Calculated properties

According to PBEsol, the indium impurity atom on the (111) facet of Ir [Fm-3m, cubic] (unreconstructed stepped (332) surface, 12.5 Å wide terraces, close-packed B steps with triangular microfacets, one step-edge Ir replaced by In every 8.1 Å along the edge) (remark: converged only to about 0.04 eV) has a work function minus that of the bare surface of -0.17 eV.
At the LAK on r²SCAN geometries level, C-doped BP (F-43m, 3.12% of B sites substituted, 1.3×10²¹ cm⁻³) (neutral dopants in a periodic supercell, undoped r2SCAN lattice parameters, without SOC) (remark: the same calculation in HSE06 missed its lab check) shows a computed shift in bandgap energy from the undoped to the doped crystal (host-like band edges) of -0.052 eV.
At the RPBE on rescaled rev-vdW-DF2 geometries level, silver replacing one host atom in the outermost plane of the molybdenum (111) surface (remark: the same calculation in rev-vdW-DF2 missed its lab check on pure metals) shows an E_f(Ag_Mo) with respect to solid Ag and Mo of -0.25 eV and an E_seg (vs. equivalent site 5.2 Å deep, negative when this site is preferred) of -2.52 eV.
At the ωB97M-V//ωB97X-D3(BJ) level, the gas-phase dissociation Pt(CO)2(py)⁺ → Pt(CO)2 + pyridine⁺ (py: pyridine) (remark: not checked against measurements) shows a reaction energy for dissociation at 0 K of 2.80 eV.
At the RPBE//r²SCAN+rVV10 level, the reaction O-H* + O-Fe(C5H5)* → (O)2Fe* + CpH (later ligand exchange; following O-H* + FeCp2 → O-Fe(C5H5)* + CpH; the grafted Fe is bonded to one O and one OH of the surface) on amorphous SiO2 surface with an OH density of 4.1 nm⁻² (cell cross-section 1.45 nm² parallel to the surface) (remark: r2SCAN+rVV10 missed its lab check on barriers; a spin crossing wasn't calculated; a structure isn't fully relaxed; may be largely strain; one patch of a glass that a learned potential made; the path was followed in a higher electronic state) shows an activation energy barrier (Ea) of 1.56 eV, a backward barrier from the adsorbed products of 1.36 eV and an energetic span δE, max(Ej − Ei) with state j after state i, desorption included of 1.56 eV.
According to HSE06 on r²SCAN geometries, an O atom (bonded to 3 Ga; 3.03 Å from the defect) at interstitial H (charge -1; as H on metal; nearest metals Ga at 1.6 Å, Ga at 1.8 Å, Ga at 3.3 Å, Ga at 3.3 Å and Ga at 3.4 Å) in amorphous Ga2O3 (a-Ga2O3) (remark: such values missed their lab check; a learned potential made the glass; usually not the lowest form at this charge) has a ¹⁷O quadrupolar coupling constant C_Q of 4.82 MHz.
At the HISS level, the Zn(Si)-Zn(Si) associate in diamond cubic Si (total spin moment of 1 μB in the -1 charge state and 0 μB in the -2 charge state) (remark: such values missed their lab check) shows a full width at half maximum of the emission band at 0 K for electron capture at charge -1 of 0.10 eV and a spectral width of the emission at T = 0 K (h⁺ capture, initial q = -2) of 0.07 eV.
According to HSE06 ΔSCF on r²SCAN+rVV10 geometries, an N atom (in C10H24N3W; bonded to 2 C and W, and to Al of the surface) of reacted W(NtBu)2(NMe2)2 (split into C10H24N3W (on Al and N) and C2H6N (on Al)) on clean AlN(10-10) (adsorbate coverage of 0.59 per nm²) (remark: not checked against measurements; other products may be lower) has a N 1s XPS binding-energy shift relative to the N with 2 C neighbours and one W neighbour in gas-phase W(NtBu)2(NMe2)2 of 0.62 eV.
According to RPBE at r²SCAN's lattice, the Si(La)-F(O) associate in hexagonal La2O3 [P-3m1, trigonal] (charge +2, at a 6-fold site of O, Cs symmetry, local vibrational mode: the 3rd highest of 4, mostly of atoms other than the defect's Si and F) (remark: its lab check passed, but had no case like this) has a harmonic wavenumber for a supercell of 70 lattice sites with single-k-point sampling of 771 cm^-1.
According to binary-encounter-Bethe (BEB) theory on G0W0 levels//ωB97X-D3(BJ), gaseous SiH2Me2 (name: dimethylsilane) (remark: not checked against measurements) has a Maxwellian electron-impact ionization rate coefficient at Te = 2 eV of 1.7e-16 m³/s, a Maxwellian electron-impact ionization rate coefficient at Te = 3 eV of 1.8e-15 m³/s, a Maxwellian electron-impact ionization rate coefficient at Te = 5 eV of 1.3e-14 m³/s and a Maxwellian electron-impact ionization rate coefficient at Te = 10 eV of 7.4e-14 m³/s.
At the rev-vdW-DF2 level, RuF5 adsorbed on Ru(0001) with an B precoverage of 23.6 nm⁻² (1.02 nm² of surface per periodic cell) (remark: the surface itself rearranges; the layer rearranges into a higher form than its reference, and a lower one may exist; an adsorbed state may be short-lived; it may split as it lands; the layer has a lower arrangement that the search missed; the search may have missed a lower arrangement of the layer) shows a shortest Ru–B bond length between adsorbate and surface of 2.00 Å, a shortest F–B bond length between adsorbate and surface of 1.40 Å and a longest Ru-F bond length in the adsorbate of 2.15 Å.
At the HSE06 on r²SCAN+rVV10 geometries level, the Ruddlesden-Popper phase Sr4Ti3O10 with 2 K-for-Sr and 2 Ta-for-Ti substitutions per 2 formula units (energetically preferred among sampled configurations, mechanically free, C2 structure) (remark: not checked against measurements; the Ruddlesden-Popper cell can't hold tilts that may lower it) shows a computed bandgap energy of 3.6 eV.
At the PBEsol level, phosphorus substituted on a Ti site at the CSL interface between C54-type TiSi2(001) and Ta-terminated WC-type TaN(0001) (one solute per 1.38 nm² of interface, 7:19 surface-cell match, rotation angle 4.2°, TaN under -1.2% and -1.8% in-plane strain, a shortest, c longest) (remark: not checked against measurements; an idealized interface, with no sites tried inside the TaN) shows a min E_seg vs. substitutional solute in bulk TiSi2 (E_seg < 0: segregation favored) of -3.27 eV.
At the LAK on r²SCAN geometries level, Cd-doped BAs (F-43m, 3.12% of B sites substituted, 1.1×10²¹ cm⁻³) (neutral dopants in a periodic supercell, undoped r2SCAN lattice parameters, without SOC) (remark: not checked against measurements; its carriers are neither clearly free nor bound) shows a ΔEC on doping (host-core aligned) of 0.063 eV, a conduction-band-edge spectral weight after doping of 94 % and a Cd contribution to the conduction band minimum of 1.8 %.
At the RPBE//rev-vdW-DF2 level, the decomposition of surface-bound CH3CH(CH3)OH to surface-bound CH3CH(CH3)O and hydrogen adatom on Pt(111) (remark: the reactant is unbound in this method, so this means little) shows an Ea from the adsorbed reactant of 1.02 eV.
According to r²SCAN on HSE06 geometries, Mg on Ga's site next to Mn on Ga's site in wurtzite GaN [P63mc] (charge 0, spin 3/2, about Cs symmetry) has a total spin population on the Ga atoms of 0.12 electrons, a total spin population on the Mg atoms of 0.00 electrons, a total spin population on the Mn atoms of 2.88 electrons and a total spin population on the N atoms of -0.01 electrons.